When SiB2 (P6/mmm) is calculated with DFT (r2SCAN), the volume is 8.9 Å³/atom.